Simulation summary

| Formula | Case | Method | Remark | Result |
|---|---|---|---|---|
| O-site N in amorphous Ga-Zn mixed oxide ([Ga]:[Zn] = 5:1) | at the oxygen site whose three bonds to gallium measured 1.83, 1.86 and 1.93 Å before defect formation | DD-PBE0 | a learned potential made the glass; not checked against measurements, and a related check on crystals missed; a single hole may be bound too weakly; one site in one model; includes a lasting rearrangement of the glass | E<sub>CBM</sub> - E(0/-) 1.84 eV; acceptor ionization energy (0/-) 2.85 eV |
| peroxide O-O dimer (self-trapped holes, defect charge +2) in amorphous In-Ga-O (1:1 In:Ga) | averaged over sites at the valence band maximum | DD-PBE0 | a learned potential made the glass; not checked against measurements, and a related check on crystals missed | E<sub>CBM</sub> - E(2+/0) 2.01 eV; E(2+/0) - E<sub>VBM</sub> 1.58 eV |
| single N-for-O substitution in an amorphous oxide with cation composition In:Ga:Zn = 5:1:6 | at the oxygen site bound to zinc at 1.90 and 1.93 Å and to indium at 2.09 Å before defect formation | HSE06 (relaxed in HSE06) | a learned potential made the glass; not checked against measurements, and a related check on crystals missed; one site in one model | donor ionization energy (+/0) 0.82 eV; E<sub>CBM</sub> - E(0/-) 0.56 eV; E(+/-) - E<sub>VBM</sub> 1.60 eV; E(+/0) - E<sub>VBM</sub> 1.47 eV; acceptor ionization energy (0/-) 1.73 eV |
| O_i in a-In-Zn-O (In:Zn = 2:1) | at a site where it rests at charge 0 as a peroxide ion, with O bonded to In at 2.26 Å, In at 2.31 Å, In at 2.34 Å, and O bonded to In at 2.22 Å, In at 2.33 Å, Zn at 2.47 Å | HSE06 (relaxed in HSE06) | a learned potential made the glass; not checked against measurements, and a related check on crystals missed; the RPA puts such levels lower in energy; one site in one model | E<sub>CBM</sub> - E(0/2-) 0.67 eV |
| interstitial O in amorphous In-Ga-Zn oxide (In:Ga:Zn = 2:1:1) | at a site where it rests at charge 0 as a peroxide ion, with O bonded to Zn at 2.06 Å, In at 2.18 Å, In at 2.40 Å, and O bonded to In at 2.16 Å, In at 2.19 Å, Zn at 2.28 Å | DD-PBE0 | a learned potential made the glass; not checked against measurements, and a related check on crystals missed; one site in one model | E<sub>CBM</sub> - E(0/2-) 1.16 eV; E(0/2-) - E<sub>VBM</sub> 1.81 eV |
| substitutional nitrogen impurity (N_O) in amorphous InGaZnO<sub>4</sub> | where the removed O had bonds to Zn (1.97 Å), Ga (2.01 Å) and In (2.11 and 2.54 Å) | HSE06 | a learned potential made the glass; not checked against measurements, and a related check on crystals missed; a single hole may be bound too weakly; one site in one model | donor ionization energy (+/0) 0.97 eV; E<sub>CBM</sub> - E(0/-) 0.74 eV; E(+/0) - E<sub>VBM</sub> 1.52 eV; acceptor ionization energy (0/-) 1.74 eV |
| N on O's site in amorphous Ga2O3 | at an O site originally bonded to Ga at 1.86 Å, Ga at 1.86 Å, Ga at 1.91 Å | HISS | a learned potential made the glass; not checked against measurements, and a related check on crystals missed; a single hole may be bound too weakly; one site in one model | E<sub>CBM</sub> - E(0/-) 2.16 eV; acceptor ionization energy (0/-) 2.57 eV |
| O_i in a-In-Zn-O (In:Zn = 1:3) | where, in charge state 0, a peroxide bond joins an O lying 1.95 Å from Zn and 2.21 Å from In to an O lying 1.95 and 2.06 Å from two Zn atoms | HSE06 (relaxed in HSE06) | a learned potential made the glass; not checked against measurements, and a related check on crystals missed; one site in one model; includes a lasting rearrangement of the glass | E<sub>CBM</sub> - E(0/-) -0.39 eV; E<sub>CBM</sub> - E(-/2-) 1.06 eV; E(0/2-) - E<sub>VBM</sub> 1.78 eV; acceptor ionization energy (0/-) 2.51 eV; E(-/2-) - E<sub>VBM</sub> 1.06 eV |
| V_O defect in amorphous In-Ga-Zn oxide, In/Ga/Zn = 4/1/1 | 174-atom model no. 6 | HSE06 | a learned potential made the glass; not checked against measurements; the RPA puts such levels lower in energy | trap depth below E<sub>C</sub> of the (+2/0) level, with the energetically preferred site taken for each charge -0.38 eV |
| substitutional fluorine impurity (F_O) in amorphous In<sub>2</sub>O<sub>3</sub> | site: O, original coordination: 4 In (2.10, 2.18, 2.21, 2.22 Å) | HSE06 | a learned potential made the glass; not checked against measurements; one site in one model; in a larger cell the conduction band may take its electrons; includes a lasting rearrangement of the glass | E<sub>CBM</sub> - E(+/-) -1.05 eV |
| O-site N in amorphous In-Zn mixed oxide ([In]:[Zn] = 1:5) | site: O, original coordination: 4 Zn (1.93, 1.99, 2.04, 2.07 Å) | DD-PBE0 | a learned potential made the glass; not checked against measurements, and a related check on crystals missed; one site in one model | E<sub>CBM</sub> - E(+/-) 0.56 eV; E(+/-) - E<sub>VBM</sub> 2.11 eV |
| hydrogen interstitial (H_i) in a-In-Ga-Zn-O with In:Ga:Zn = 2:1:2 | 161-atom model no. 2 | HSE06 | a learned potential made the glass; not checked against measurements; the RPA puts such levels lower in energy | (+1/-1) CTL below the CBM (minimum-energy site for each charge, hydridic H only at -1) -1.03 eV; trap depth below E<sub>C</sub> of the (+1/-1) level, with the energetically preferred site taken for each charge -0.84 eV |
| O-site N in amorphous In-Zn mixed oxide ([In]:[Zn] = 5:1) | on O site, pre-defect bond distances 2.07 Å to Zn and 2.16/2.19/2.33 Å to In | HISS | a learned potential made the glass; not checked against measurements, and a related check on crystals missed; one site in one model; includes a lasting rearrangement of the glass | E<sub>CBM</sub> - E(+/-) 0.84 eV; E(+/-) - E<sub>VBM</sub> 1.96 eV |
| single N-for-O substitution in an amorphous oxide with cation composition In:Ga:Zn = 4:2:3 | oxygen position formerly bound to one zinc (1.90 Å) and two indium atoms (2.05, 2.19 Å) | HSE06 (relaxed in HSE06) | a learned potential made the glass; not checked against measurements, and a related check on crystals missed; one site in one model; may include the glass's own relaxation | donor ionization energy (+/0) 0.45 eV; E<sub>CBM</sub> - E(0/-) 0.69 eV; E(+/-) - E<sub>VBM</sub> 1.77 eV; E(+/0) - E<sub>VBM</sub> 1.88 eV; acceptor ionization energy (0/-) 1.65 eV |
| N on O's site in amorphous Ga-Zn oxide (Ga:Zn = 1:2) | at an O site originally bonded to Ga at 1.92 Å, Zn at 1.96 Å, Zn at 1.99 Å, Zn at 2.09 Å | HSE06 (relaxed in HSE06) | a learned potential made the glass; not checked against measurements, and a related check on crystals missed; one site in one model | donor ionization energy (+/0) 1.24 eV; E<sub>CBM</sub> - E(0/-) 1.58 eV; E(+/-) - E<sub>VBM</sub> 1.18 eV; E(+/0) - E<sub>VBM</sub> 1.35 eV; acceptor ionization energy (0/-) 1.01 eV |
| an adatom of Y on free-standing monolayer h-BN | - | r²SCAN+rVV10 | the conduction band edge is a weakly bound state; such values missed their lab check | E<sub>CBM</sub> - E(2+/+) 6.32 eV; donor ionization energy (+/0) 3.09 eV |
| oxygen interstitial (O_i) in a-In-Ga-Zn-O with In:Ga:Zn = 2:3:1 | per-site values, averaged | HISS | a learned potential made the glass; not checked against measurements, and a related check on crystals missed | E<sub>CBM</sub> - E(0/2-) 1.54 eV; E(0/2-) - E<sub>VBM</sub> 2.09 eV |
| O-site F in amorphous In-Ga mixed oxide ([In]:[Ga] = 3:1) | at the oxygen site whose three bonds to indium measured 2.14, 2.19 and 2.28 Å before defect formation | HSE06 | a learned potential made the glass; not checked against measurements; one site in one model; in a larger cell the conduction band may take its electrons | E<sub>CBM</sub> - E(+/-) -1.69 eV |
| self-trapped holes (a peroxide at charge +2) in amorphous In-Ga-Zn oxide (In:Ga:Zn = 1:1:4) | on atoms within a few Å of an O site at the top of the valence band, originally bonded to Zn at 1.86 Å, Zn at 1.89 Å, In at 1.97 Å | HISS | a learned potential made the glass; not checked against measurements, and a related check on crystals missed; one site in one model | E<sub>CBM</sub> - E(2+/0) 2.47 eV; E(2+/0) - E<sub>VBM</sub> 0.81 eV |
| V_O in a-Ga-Zn-O (Ga:Zn = 1:1) | 162-atom model no. 2 | HISS | a learned potential made the glass; not checked against measurements | trap depth below E<sub>C</sub> of the (+2/0) level, with the energetically preferred site taken for each charge 0.06 eV |
| interstitial O in amorphous In-Ga-Zn oxide (In:Ga:Zn = 1:2:1) | at a site where it rests at charge 0 as a peroxide ion, with O bonded to In at 2.11 Å, Zn at 2.11 Å, and O bonded to Ga at 1.85 Å, In at 2.32 Å | HISS | a learned potential made the glass; not checked against measurements, and a related check on crystals missed; a single hole may be bound too weakly; one site in one model | E<sub>CBM</sub> - E(0/-) 1.53 eV; E<sub>CBM</sub> - E(-/2-) 2.18 eV; acceptor ionization energy (0/-) 2.29 eV; E(-/2-) - E<sub>VBM</sub> 1.65 eV |
| single N-for-O substitution in an amorphous oxide with cation composition In:Ga:Zn = 2:2:1 | on O site, pre-defect bond distances to Ga/Zn/In = 1.84/2.02/2.09 Å | HISS | a learned potential made the glass; not checked against measurements, and a related check on crystals missed; one site in one model | E<sub>CBM</sub> - E(+/-) 1.05 eV; E(+/-) - E<sub>VBM</sub> 2.35 eV |
| peroxide O-O dimer (self-trapped holes, defect charge +2) in amorphous In-Ga-O (1:2 In:Ga) | localized within a few Å of an O site at the valence band maximum, originally coordinated by one Ga (1.80 Å) and two In (2.13, 2.20 Å) | HISS | a learned potential made the glass; not checked against measurements, and a related check on crystals missed; one site in one model | E<sub>CBM</sub> - E(2+/0) 2.20 eV; E(2+/0) - E<sub>VBM</sub> 1.68 eV |
| single N-for-O substitution in an amorphous oxide with cation composition In:Ga:Zn = 10:1:1 | where the host O had bonds of 1.97, 2.13, 2.15 and 2.21 Å to Zn, In, Ga and In, respectively | HISS | a learned potential made the glass; not checked against measurements, and a related check on crystals missed; a single hole may be bound too weakly; one site in one model | donor ionization energy (+/0) 1.04 eV; E<sub>CBM</sub> - E(0/-) 0.34 eV; E(+/0) - E<sub>VBM</sub> 1.96 eV; acceptor ionization energy (0/-) 2.66 eV |
| single Cl-for-O substitution in an amorphous oxide with cation composition In:Ga:Zn = 3:2:1 | oxygen position formerly bound to one zinc (2.01 Å) and two indium atoms (2.04, 2.10 Å) | DD-PBE0 | a learned potential made the glass; not checked against measurements; one site in one model; the ion has left its site, so it's more like an interstitial near a neutral vacancy | E<sub>CBM</sub> - E(+/-) -0.34 eV |
| O-site N in amorphous In-Zn mixed oxide ([In]:[Zn] = 1:1) | on the O site with neighbors Zn (1.93 Å), Zn (1.95 Å), In (2.05 Å) and Zn (2.18 Å) in the pristine host | r²SCAN | a learned potential made the glass; not checked against measurements, and a related check on crystals missed; a single hole may be bound too weakly; one site in one model | donor ionization energy (+/0) 0.48 eV; E(+/0) - E<sub>VBM</sub> 0.41 eV |
| interstitial O<sub>2</sub> molecule in a-InGaZnO of composition In:Ga:Zn = 3:1:1 | adjacent to a void, where the charge 0 state is a triplet O<sub>2</sub> molecule with no metal bound to either O | HSE06 | a learned potential made the glass; not checked against measurements, and a related check on crystals missed; one site in one model | E<sub>CBM</sub> - E(0/2-) 0.16 eV; E<sub>CBM</sub> - E(0/-) 0.43 eV; E<sub>CBM</sub> - E(-/2-) -0.11 eV |
| interstitial O in amorphous In-Ga-Zn oxide (In:Ga:Zn = 3:1:2) | at a site where it rests at charge 0 as a peroxide ion, with O bonded to Ga at 1.95 Å, Zn at 2.38 Å, and O bonded to Zn at 1.98 Å, In at 2.40 Å, In at 2.50 Å | DD-PBE0 | a learned potential made the glass; not checked against measurements, and a related check on crystals missed; a single hole may be bound too weakly; one site in one model; includes a lasting rearrangement of the glass | E<sub>CBM</sub> - E(0/-) 0.57 eV; E<sub>CBM</sub> - E(-/2-) 1.40 eV; acceptor ionization energy (0/-) 2.53 eV; E(-/2-) - E<sub>VBM</sub> 1.70 eV |
| O_i in a-In-Ga-O (In:Ga = 1:5) | site relaxing to a peroxide at q = 0, first O: d(O–Ga) = 1.97, 2.01 Å, second O: d(O–Ga) = 1.95 Å, d(O–In) = 2.23 Å | HISS | a learned potential made the glass; not checked against measurements, and a related check on crystals missed; a single hole may be bound too weakly; one site in one model | E<sub>CBM</sub> - E(0/-) 0.96 eV; E<sub>CBM</sub> - E(-/2-) 1.98 eV; acceptor ionization energy (0/-) 3.22 eV; E(-/2-) - E<sub>VBM</sub> 2.20 eV |
| O-site Cl in amorphous In-Ga mixed oxide ([In]:[Ga] = 2:1) | O site coordinated by two Ga (1.85, 2.23 Å) and two In (2.17, 2.18 Å) in the pristine host | r²SCAN | a learned potential made the glass; not checked against measurements; one site in one model; in a larger cell the conduction band may take its electrons | E<sub>CBM</sub> - E(+/-) -0.99 eV |
| single Cl-for-O substitution in an amorphous oxide with cation composition In:Ga:Zn = 1:1:2 | on the O site with neighbors Zn (1.93 Å), Zn (2.01 Å), In (2.08 Å) and Zn (2.11 Å) in the pristine host | DD-PBE0 | a learned potential made the glass; not checked against measurements; one site in one model; the ion has left its site, so it's more like an interstitial near a neutral vacancy | E<sub>CBM</sub> - E(+/-) 0.10 eV |
| oxygen interstitial (O_i) in a-In-Ga-Zn-O with In:Ga:Zn = 1:3:6 | at a site where it rests at charge 0 as a peroxide ion, with O bonded to Ga at 1.94 Å, Ga at 1.97 Å, Zn at 2.35 Å, and O bonded to Zn at 2.06 Å, Zn at 2.32 Å, Zn at 2.49 Å | r²SCAN | a learned potential made the glass; not checked against measurements, and a related check on crystals missed; the RPA puts such levels lower in energy; one site in one model; the holes would rather be in the valence band | E<sub>CBM</sub> - E(0/2-) 1.22 eV |